First-principles data

r2SCAN run on elemental silicon (Si), B–F defect pair (B(Si)–F(i)), charge 0 (remark: such values missed their lab check; one k-point can split like atoms by about 0.3 eV; the frozen core may make Si's shifts 10 to 20% too large) finished: initial-state E_B(defective) − E_B(pristine) for Si 2p, averaged over 2 atoms 4.5 Å from the defect center = -0.08 eV, initial-state Si 2p core-level shift ΔE_B with respect to the perfect crystal for the atom at 4.6 Å from the defect centre = 0.10 eV, initial-state Si 2p core-level shift ΔE_B with respect to the perfect crystal for the atom at 4.7 Å from the defect centre = 0.07 eV, Si 2p binding energy shift from the defect-free crystal in the initial-state approximation, for one atom 4.8 Å from the defect centre (lower value of 2 site types at this distance) = -0.08 eV, Si 2p BE(defective) − BE(pristine), initial state only, 2-atom mean for the higher-valued of 2 kinds of site at 4.8 Å from the defect centre = 0.14 eV, initial-state Si 2p core-level shift ΔE_B with respect to the perfect crystal for the atom at 5.2 Å from the defect centre = -0.13 eV